First-principles data

hexagonal potassium zirconium fluoride (K2ZrF6) in P-62m by HSE → calculated minimum direct band gap 9.071 eV
trigonal tungsten vanadium tin sulfide (W2VSnS8) in P3m1 by r2SCAN+rVV10 → formation energy -0.68 eV/atom